crystal & space group & functional & density of states within about 0.4 eV of the Fermi level [states/eV per atom] \\
\hline
intermetallic PdAu$_{9}$Ag$_{2}$ & P4/mmm & GGA-PBEsol & 0.304 \\